Computed values

freestanding (-111)-oriented monoclinic Hf0.5Zr0.5O2 (P21/c) thin film with a thickness of 6 cation layers, alternating Hf/Zr cation planes, unpassivated, 2 Sc_Hf + 1 V_O per 44 Å² surface cell, dopants in the top cation layer; r2SCAN+rVV10 (remark: not checked against measurements); Sc incorporation energy from bixbyite Sc2O3 with monoclinic HfO2 formed 0.033 eV per Sc; doping-induced shift of the dopant-side vacuum level relative to the far-side vacuum level -0.82 eV
freestanding ZrO2 membrane with (101) faces and 6 cation layers, derived from the tetragonal P42/nmc polymorph, orientation referred to a 3.6 Å × 3.6 Å × 5.2 Å cell, uncovered faces, each 45 Å² cell containing 2 Sc in place of central-layer Zr plus 1 O vacancy; PBEsol on r2SCAN+rVV10 geometries (remark: not checked against measurements; the doped film is only metastable; includes a rearrangement of a face); Sc incorporation energy from bixbyite Sc2O3 with monoclinic ZrO2 formed 0.449 eV per Sc; size of the change in the vacuum-level discontinuity caused by doping 0.33 eV
suspended 6-cation-layer-thick TiO2 membrane cut parallel to the (101) plane of anatase (I41/amd), 2×1 cell, bare, 2 Sc on Ti sites and 1 O vacancy per 39 Å² cell, dopants in the outermost cation layer; one-shot HSE06 on r2SCAN+rVV10 orbitals and geometries (remark: not checked against measurements); solution energy (taking up bixbyite Sc2O3 and giving off rutile TiO2) 0.879 eV per Sc